First-principles data

Within HSE06, the C adatom defect in free-standing monolayer WSe2 (2H phase) (remark: the same atoms are lower as another defect; such values missed their lab check) is found to have an acceptor ionization energy (0/1−) of 2.11 eV, an acceptor level (0/1−) below Ec of -0.03 eV and a CTL (0/-1) w.r.t. vacuum of -3.37 eV.

Within RPBE//rev-vdW-DF2, the bond scission of adsorbed CH3CH2OH that gives CH2CH2OH* and H* on rhodium (111) is found to have a forward barrier Ea,fwd, referenced to the adsorbed reactant of 0.91 eV and a transition-state energy relative to the gas-phase reactant of 0.96 eV.

Within HSE06, an O vacancy filled by one H in amorphous InGaZnO4 (mean over 3 sites with 1 Ga + 2 Zn around the site) (remark: a learned potential made the glass; not checked against measurements) is found to have a ΔE_fill per H from H2 gas, empty vacancy q = 0, filled vacancy q = +1, EF at CBM (negative = energetically favourable) of -0.77 eV and a ΔE_fill per H from H2 gas, empty vacancy q = +2, filled vacancy q = +1, EF at CBM (negative = energetically favourable) of -0.30 eV.

Within B2GP-PLYP-D3(BJ)//ωB97X-D3(BJ), I atom loss from gaseous AlF2I to form AlF2 (remark: not checked against measurements) is found to have a BDE(0 K) of 3.45 eV.

Within RPBE + transition-state theory with r²SCAN vibrations, the Zr vacancy on Si-terminated C49 ZrSi2(130) (ideal cut, lowest-energy termination) (remark: the same calculation in r2SCAN missed its lab check on pure metals' adatoms; its lowest form is Si vacancy plus Zr vacancy plus Si adatom; a lower path may exist; a lower form of the defect may exist; this ideal face wouldn't be stable in equilibrium) is found to have a log10 D_defect (cm²/s) at 300 °C, ∥ [001] of -23.0, a log10 of the mass-transfer surface diffusivity δs·Ds in cm^3/s along [001] at 100 °C, stoichiometric composition of -46.7, a log10 of the mass-transfer surface diffusivity δs·Ds in cm^3/s along [001] at 300 °C, stoichiometric composition of -33.7 and a log10 of the mass-transfer surface diffusivity δs·Ds in cm^3/s along [001] at 400 °C, stoichiometric composition of -30.1.

The reaction NH3(g) → N(surface) + 3/2 H2(g) on initially bare RuAl(110), after adsorbing 16.0 N per nm² (1.00 nm² cell) was studied in RPBE//r²SCAN+rVV10 (remark: r2SCAN+rVV10 missed its lab check; a rebuilt layer, which a real surface needn't reach; r2SCAN+rVV10's magnetism here may be an artefact), where its average reaction energy from zero to this coverage equals 0.93 eV.

Within optB88-vdW//rev-vdW-DF2, the reaction MoBr* → Mo* + Br* on Si-terminated Mo5Si3(110) (remark: the same calculation in rev-vdW-DF2 missed its lab check; the barrier may be too low, as DFT didn't follow the whole path) is found to have a forward barrier Ea,fwd, referenced to the adsorbed reactant of 1.32 eV.

Within r²SCAN+rVV10, the reaction benzotriazole → C6H4N3* + H* (by N-H scission, with the H going to the surface's N) on bare TiN(100) (1.16 nm² cell) is found to have a Bader atomic charge of the Ti atom taking part in the reaction, at the transition state of 1.88 e and a Bader atomic charge of the H atom taking part in the reaction, at the transition state of 0.48 e.